Relaxed structures from a DFT study of OH adsorbed on bare 4H-SiC(11-20)

They can include metastable forms and reference structures, such as a clean host or a free molecule. Learned potentials proposed many of the starting structures, and made any amorphous part.

A slab (C56HOSi56, net moment 1 μB), relaxed in r2SCAN+rVV10 with the first 48 atoms held:
114
Lattice="10.6518 0 0 0 10.0683 0 0 0 26" pbc="T T F"
C 5.322 3.176 5
C 10.648 3.176 5
C 0.009 8.21 5
C 5.334 8.21 5
C 3.58 0.685 5.093
C 8.906 0.686 5.093
C 1.751 5.72 5.093
C 7.077 5.72 5.093
Si 0.177 4.915 5.233
Si 5.503 4.915 5.233
Si 5.154 9.95 5.233
Si 10.48 9.95 5.233
Si 3.742 2.418 5.278
Si 9.068 2.418 5.278
Si 1.589 7.452 5.278
Si 6.915 7.453 5.278
Si 2.654 0.008 6.533
Si 7.98 0.009 6.532
C 0.896 0.635 6.545
C 6.222 0.635 6.545
Si 0.884 2.519 6.497
Si 6.21 2.519 6.497
Si 2.677 5.043 6.533
Si 8.003 5.043 6.533
C 4.435 5.669 6.545
C 9.761 5.669 6.545
Si 4.447 7.553 6.497
Si 9.773 7.553 6.497
C 2.646 3.164 6.559
C 7.971 3.164 6.558
C 2.685 8.198 6.559
C 8.011 8.198 6.559
C 3.536 0.614 8.109
C 8.862 0.615 8.109
Si 3.553 2.506 8.117
Si 8.879 2.507 8.117
C 0.009 3.133 8.095
C 5.335 3.133 8.095
Si 0.018 5.021 8.114
Si 5.344 5.021 8.114
C 1.795 5.648 8.109
C 7.121 5.649 8.109
Si 1.778 7.54 8.117
Si 7.104 7.542 8.118
C 5.322 8.167 8.096
C 10.648 8.167 8.095
Si 5.313 10.055 8.114
Si 10.639 10.055 8.114
Si 7.985 -0.001 9.646
C 0.888 0.616 9.645
C 6.208 0.614 9.648
Si 0.884 2.511 9.644
Si 6.206 2.507 9.644
C 2.66 3.142 9.645
C 7.984 3.143 9.644
Si 2.667 5.027 9.645
Si 7.994 5.027 9.643
C 4.445 5.651 9.645
C 9.77 5.651 9.645
Si 4.445 7.547 9.637
Si 9.774 7.546 9.642
C 2.671 8.178 9.645
C 7.998 8.178 9.644
Si 2.667 10.067 9.651
Si 5.32 0.004 11.208
C 3.538 0.614 11.186
C 8.866 0.614 11.181
Si 3.551 2.504 11.179
Si 8.879 2.505 11.17
C 0.007 3.132 11.193
C 5.333 3.128 11.192
Si 0.017 5.018 11.173
Si 5.343 5.013 11.172
C 1.792 5.649 11.179
C 7.119 5.646 11.182
Si 1.772 7.542 11.17
Si 7.105 7.538 11.166
C 5.332 8.177 11.179
C 10.646 8.168 11.191
Si 10.644 10.058 11.179
C 2.641 3.163 12.731
C 7.969 3.159 12.73
C 4.426 5.678 12.739
C 9.759 5.668 12.745
Si 4.423 7.554 12.72
C 2.678 8.204 12.729
C 8.014 8.202 12.723
Si 2.68 0.022 12.784
Si 7.967 0.02 12.754
C 0.903 0.633 12.75
C 6.21 0.615 12.757
Si 0.886 2.517 12.791
Si 6.203 2.502 12.795
Si 2.671 5.037 12.756
Si 8.006 5.032 12.752
Si 9.777 7.552 12.787
Si 3.712 2.408 14.044
Si 9.07 2.421 14.007
Si 5.49 4.903 14.039
Si 6.967 7.428 14.012
Si 1.581 7.456 14.007
Si 0.176 4.914 14.056
C 5.387 8.275 14.137
Si 10.481 9.954 14.056
C 3.595 0.678 14.214
C 8.902 0.687 14.207
C 1.748 5.725 14.195
C 7.067 5.705 14.192
C 5.3 3.184 14.262
C 10.646 3.178 14.288
C 0.001 8.212 14.286
Si 5.291 0.043 14.363
H 7.045 0.596 15.616
O 6.092 0.454 15.723
